Simulation summary

We ran linear response in PBEsol on orthorhombic HfTiMo [Imma] and found that its electron-phonon coupling strength is 0.72.
We ran r2SCAN+rVV10 on orthorhombic Tl2Cu2SiS4 [Ibam] and found that its computed band gap Eg is 1.1 eV.
When monoclinic MgZn5O6 [Cm] is calculated with r²SCAN, the formation energy is -1.8 eV atom⁻¹.
We ran HSE on TlF-II and found that its computed direct band gap is 3.87 eV.